First-principles data

formula & symmetry & case & theory & remark & result & experiment \\
\hline
TiCrO4 & Cmmm & Mn substituting for Cr, 1 in 4 & GGA-PBE & - & density of states within about 0.4 eV of the Fermi energy 0.258 states/eV per atom; spin polarization around the Fermi energy 99.30 %; total spin moment per cell 8.999 Bohr magnetons; highest spin moment of any atom 2.729 Bohr magnetons & - \\
ZrTiSe$_3$Te & Pm & - & PBE+D3(BJ) & - & density of states within about 0.2 eV of the Fermi energy 0.293 states/eV per atom & - \\
Na2PdC2 & P-3m1 & Ca substituting for Na, under -1.2% of biaxial strain in the (0001) plane (on the ordered crystal's own axes), 1 in 12 & GGA-PBEsol & - & lattice parameter along the a axis 4.405 Å; cell parameter along the c axis 5.220 Å; mean distance between the dopant and its 3 nearest neighbours 2.546 Å; volume change per atom -0.096 % & - \\
Hf5ZrAl2N2 & Cm & - & GGA-PBEsol & - & lattice parameter along the a axis 11.32 Å; b lattice parameter 3.294 Å; cell parameter along the c axis 8.821 Å; D$_{calc}$ 10.76 g/cm3; mean nearest-neighbour (NN) spacing 2.349 Å; lattice parameter β (conventional cell) 90.02 deg & - \\
Ge$_2$SiN$_4$ & P2$_1$/m & C$_{N}$ (site 3 of 4), on 1 of 16 sublattice sites & GGA-PBE & - & lattice parameter along the a axis 7.986 Å; b lattice parameter 3.062 Å; cell parameter along the c axis 7.977 Å; mean distance between the dopant and its 3 nearest neighbours 1.864 Å; volume change per atom 1.145 % & - \\
Ag3Sb & Pmmn & - & revPBE+D3(BJ) & - & density of states within about 0.4 eV of the Fermi energy 0.252 states/eV per atom & - \\
ScAlN$_2$ & Pmmn & (010) facet, thickness t = 10.9 Å & r²SCAN & doubtful: it includes the strain energy of another functional's geometry & specific surface energy 1.15 J m-2 & - \\
AlNbN$_2$Br$_2$ & Pm & 2D sheet, 2 layers thick & WC & - & IP 5.55 eV & - \\
Ru$_2$AlGe & P4/mmm & - & PET-OMAD-S (machine-learned potential) & - & bulk modulus 210 GPa & - \\
KNaLi$_2$Se$_2$ & P4mm & P$_{Se}$ (site 1 of 2), biaxial ε$_∥$ = +1% on (001), 25% P & GGA-PBE & - & total spin moment per cell 1 Bohr magnetons; highest spin moment of any atom 0.413 Bohr magnetons & - \\
InTe (indium(II) telluride) & - & 2D sheet & HSEsol & - & IP 5.95 eV & - \\
Fe$_2$PtNi & Cmmm & - & DFT-LDA & - & density of states within about 0.4 eV of the Fermi energy 0.830 states/eV per atom; spin polarization around the Fermi energy -44.89 %; highest spin moment of any atom 2.738 Bohr magnetons & - \\
NiIrSi2 & Pmn21 & - & GGA-PBEsol & - & E$_{form}$ -0.69 eV per atom & - \\
rhombohedral diindium trioxide & - & (0001) facet, thickness t = 9.7 Å & HSE & - & electron affinity (EA) 4.62 eV & In2O3 (Ia-3): electron affinity = 4.5 eV \\
In$_6$AlAs$_7$ & P1 & V$_{As}^{0}$ (site 5 of 7), 28-atom supercell, referenced to the pure elements & PET-MAD-S 1.6+D3(BJ) (machine-learned potential) & - & energy of formation 2.56 eV & - \\
IrCo$_2$Ni & - & film with its surfaces parallel to the (100) planes, t$_{film}$ ≈ 10 Å, surface ∥ parent {100}_tet, Al replacing the outermost Co & RPBE & - & electron work function 4.22 eV & - \\
Zn4S3Te & P3m1 & (11-20) surface, 7.8 Å film & GGA-PBEsol & - & IP 5.53 eV & - \\
BaPbTi2O6 & Pmm2 & neutral H interstitial, 30-atom cell & GGA-PBEsol & - & maximum atomic displacement in the host lattice 0.310 Å & - \\
Y$_2$AlGaO$_6$ & R$\bar{3}$ & - & GGA-PBE & - & E$_{form}$ -2.98 eV per atom & - \\
ScAlO$_3$ (scandium orthoaluminate) & R3c & - & GGA-PBEsol & without LO-TO splitting & highest phonon wavenumber at q = 0 (without LO–TO splitting) 700 1/cm & - \\
beta-trisilicon tetranitride & - & (0001) facet, thickness t = 4.4 Å & WC & - & IP 5.89 eV & - \\
TaTiHf4Nb2Si8 & Cmmm & - & r²SCAN & - & density of states within about 0.4 eV of the Fermi energy 0.466 states/eV per atom & - \\
WSSe & Pm & 2D sheet, number of layers: 1 & PBE+D3(BJ) & doubtful & IP 5.02 eV & - \\
BiSbSe$_3$ & - & 2D sheet & DFT-LDA & - & calculated electronic band gap 0.49 eV & - \\